Task: estimate the r²SCAN result for monoclinic Ba₂Pt₂Ga (C2/c).
Answer: ⟨q_Bader⟩(Ba) 1.20 e, ⟨q_Bader⟩(Pt) -1.20 e and ⟨q_Bader⟩(Ga) 0.00 e

Q: What does r²SCAN give for cuprostibite (Cu₂Sb)?
A: The g(EF) is 0.27 per eV per atom.